Calculated properties

RPBE//rev-vdW-DF2 predicts that the reaction SiH2I2* → SiHI2* + H* on Si-terminated PtSi(011) (axes b < a < c) precovered with 3.8 CH2CHCH2 per nm² (1.58 nm² cell) (remark: the barrier may be too high, as the path starts above the reactants' lowest state; the layer rearranges into a higher form than its reference, and a lower one may exist; it binds differently on the clean surface) has an energy of the transition state less that on the clean surface, both relative to the gas of 0.98 eV.